First-principles data

* the gas-phase reaction MoO2Cl2(py) → MoO2Cl2 + pyridine, py: pyridine: r²SCAN-D4//PBE0-D3(BJ) (remark: this method missed its lab check) BDE_298 75.3 kJ/mol